Calculated properties

WC predicts that TlSbF8 (space group Amm2) (remark: doubtful: it relaxed to a cell whose proportions differ from the given one's by over 8%) has a volume of 13.8 Å³ per atom.
LDA predicts that AgZnSeH (space group R-3m) has a volume of 15.1 Å³ per atom.
SevenNet-0+D3(BJ) (machine-learned potential) gives C8H7PO2 (space group P21) (remark: doubtful: it relaxed to a cell whose proportions differ from the given one's by over 8%) a volume of 10.3 Å³ per atom.
MS-B86bl predicts that CrRh5 (space group P4/mmm) (-2.4% uniaxial strain along [100]) has a volume of 13.1 Å³ per atom.
r²SCAN predicts that RaN2 (space group C2/c) (+1.5% biaxial strain in the (010) plane) has a volume of 20.5 Å³ per atom.
HSE predicts that ordered MgP0.5As1.5 (space group Cmc21) has a volume of 24.3 Å³ per atom.
r²SCAN predicts that LiRuO3 (space group R-3) has a volume of 10.5 Å³ per atom.
HSE12 gives Rh5Al3 (space group Cmmm) (-1% biaxial strain in the (010) plane) a volume of 13.1 Å³ per atom.